DFT results

Compound	Case	Functional	Remark	Nuclear quadrupole coupling constant C_Q of ¹⁷O [MHz]	Quadrupole asymmetry parameter η
amorphous InGaZnO₄ (a-InGaZnO₄)	O atom (bonded to 1 Ga and 3 Zn at 1.84 to 2.14 Å), defect-free, quenched sample 3	r2SCAN meta-GGA	such values missed their lab check; a learned potential made the glass	-3.90	0.71